Simulation summary

Crystal, Case, Theory, Remark, Result
the reaction H2* → 2 H* on Al/Rh-terminated RhAl(110) precovered with 8.9 CH3 per nm², 1.01 nm² cell, r²SCAN+rVV10//rev-vdW-DF2, the same calculation in rev-vdW-DF2 missed its lab check on clean surfaces' barriers; getting through the layer probably has a higher barrier, "forward barrier Ea,fwd, referenced to the adsorbed reactant 0.21 eV; reverse activation energy relative to the separately adsorbed products 0.68 eV; apparent activation barrier, referenced to the gas-phase reactant 0.16 eV"
attack of HF2⁻ on Si(OH)3-OGa(OH)2(H2O) (a cluster representing gallium silicate) that breaks the Si–O bond in water, "3 additional H2O treated explicitly, etchant at 1 mol dm⁻³, associative route as a second alternative to the lowest found", PBE0-D3(BJ)/SMD//B3LYP-D4, "this method missed its lab check; the metal has fewer neighbors than in many solids, so may react far more easily than its film; the metal may hold too few waters; forms with a further bridge, which can be much lower, were left out", "free energy of activation ΔG_act (25 °C, max. rise from reactants or any prior minimum) 56.8 kJ mol⁻¹"
zinc blende AlN with Sr on 4.17% of the cation sites and Zr on 4.17% of the cation sites, "stress-free, one quasi-random Al44Sr2Zr2N48 cell", r²SCAN, not checked against measurements, energy above the wurtzite phase 74.4 meV per formula unit
initially unpassivated iridium (111) surface with oxygen adsorbed to an areal density of 15.7 atoms/nm², in-plane supercell area: 0.76 nm2, r²SCAN+rVV10, "a rebuilt layer, which a real surface needn't reach; this method missed its lab check on level shifts", surface work function 6.74 eV; shift in work function (ΔΦ) caused by the surface modification 1.09 eV
HCOO adsorbed on the (211) face of rhodium with an existing adlayer of 1.7 EtCp/nm², periodic surface cell of 1.78 square nanometres, optB88-vdW//rev-vdW-DF2, the same calculation in rev-vdW-DF2 missed its lab check on clean surfaces; the clean surface's cell may differ in width, adsorption energy relative to that on the clean surface (positive = destabilized) -0.17 eV
gas-phase dissociative electron attachment e⁻ + BMe2(OPh) → BMe(OPh) + CH3⁻, -, r²SCAN-D4//ωB97X-D3(BJ), not checked against measurements, reaction threshold energy from thermochemistry at 0 K 4.23 eV
"SiCl4(ads) → SiCl3(ads) + Cl(ads) on TiSi2(111) (C54 phase, Si termination, F precoverage 13.2 nm⁻²)", periodic surface cell of 1.36 square nanometres, RPBE//rev-vdW-DF2, "the layer has a lower arrangement that the search missed; the barrier may be too high, as the path starts above the reactants' lowest state; the surface itself rearranges; counts from the reactant's rearranged layer; the top may be too high, as its layer is in a higher form than the reactant's; the search may have missed a lower arrangement of the layer; may include a further rebuilding of the surface; the layer is metastable", "apparent activation barrier, referenced to the gas-phase reactant 3.92 eV; transition-state energy relative to that on the clean surface, both referenced to the gas phase 2.79 eV"
the reaction ScCp2Cl* → ScCp2* + Cl* on Al/Sc-terminated Al3Sc(111) precovered with 2.5 (Cp) per nm², 2.03 nm² cell, harmonic transition-state theory on optB88-vdW//rev-vdW-DF2, "the same calculation in rev-vdW-DF2 missed its lab check on clean surfaces' barriers; an adsorbed state may be short-lived; the surface itself rearranges; may be too fast, as any rise to the separated fragments isn't counted", log₁₀ of the forward rate constant kf (s⁻¹) at 200 °C 3.5; log₁₀ of the forward rate constant kf (s⁻¹) at 300 °C 5.0; log₁₀ of the forward rate constant kf (s⁻¹) at 400 °C 6.0